DFT results

[r2SCAN+D4] K2AsOF5 in I4mm: mean atomic volume = 15.1 Å3/atom
[DD-r2SCANH] SrC2 in C2/m, at the lattice parameters of CaC2: theoretical direct gap Eg,dir = 4.193 eV
[HSE] ordered Hg0.25Cd0.75S0.5Te0.5 in P3m1, at the lattice parameters of HgZn3S2Te2: theoretical band gap = 0.63 eV
[BEEF-vdW] MgZr3Ir2NiAl2 in Amm2: mean atomic volume = 17.5 Å3/atom
[GGA-PBEsol] SiC in C2/m, -3.6% [100] uniaxial strain, lateral dimensions fixed: E_strain = 19.63 meV per atom, σ_uniaxial (tensile > 0) = -16.51 GPa
[vdW-DF2] ordered Sn0.5Si0.5P in I-42d: electronic DOS in a window of about ±0.2 eV centered on the Fermi energy = 0.099 states/eV per atom
[WC] C49 TiSi2 in Cmcm, +3% uniaxial strain along [001]: electronic DOS in a window of about ±0.2 eV centered on the Fermi energy = 0.277 states/eV per atom
[r²SCAN] Y2Fe2CSi2 in C2/m: shortest bond length from Y to its first coordination sphere = 2.564 Å, largest Y–ligand distance in the first coordination shell = 2.564 Å
[DD-r2SCANH] α-AgGaO2: theoretical direct gap Eg,dir = 3.912 eV; vs measured: AgGaO2 (β, cristobalite structure, Pna21): band gap = 2.18 eV
[DD-r2SCANH] Pb5SnS6 in P-3m1: theoretical band gap = 0.67 eV
[DFT-LDA] MgLu3O in Pm-3m: enthalpy of formation = -1.29 eV/atom
[r²SCAN] BaSnBiTaO6 in Cm: electron effective mass m* = 0.69 m_0
[PET-OMAD-S (machine-learned potential)] NbAl in Cmmm: bulk elastic modulus = 144 GPa
[HSE] Fr2SbIBr4 in I4mm: θD from elastic constants = 87.94 K
[rev-vdW-DF2] HgAsAlSeTe3 in P1 (remark: without LO-TO splitting): ω_max(Γ) = 364 cm-1
[EAM (force field)] W2AgCuAl8 in P312 (remark: doubtful: it relaxed to a cell whose proportions differ from the given one's by over 8%): mean atomic volume = 16.5 Å3/atom
[r²SCAN] ZrAu2Al in Fm-3m: electronic DOS in a window of about ±0.2 eV centered on the Fermi energy = 0.309 states/eV per atom, mean Fermi velocity ⟨vF⟩ = 7.554 10⁵ m/s, polarization-averaged intraband plasma energy = 5.475 eV, orientation-averaged ρλ product = 14.06 10⁻¹⁶ Ω m²
[HSE] In2AsN in P4/mmm, external pressure of 2 GPa: mean atomic volume = 17.6 Å3/atom
[HSE] Ga4AlN3Sb2 in R3m (remark: doubtful): electronic DOS in a window of about ±0.2 eV centered on the Fermi energy = 0.128 states/eV per atom
[GGA-PBEsol] Al6PSb5 in P3m1: enthalpy of formation = -0.15 eV/atom
[HSE] Li3In in Fm-3m, external pressure of 3 GPa: mean atomic volume = 16.6 Å3/atom
[GGA-PBEsol] Cu4Hg2SiGeS8 in Pm: longitudinal sound velocity vl (polycrystalline) = 4.689 km s⁻¹, vt (polycrystal) = 2.330 km s⁻¹, θD from elastic constants = 291.2 K
[r²SCAN] ordered Sn0.2Ge0.8 in Imma: mean atomic volume = 25.2 Å3/atom
[r2SCAN+SOC] PdSnTe4 in C2/m: electronic DOS in a window of about ±0.2 eV centered on the Fermi energy = 0.240 states/eV per atom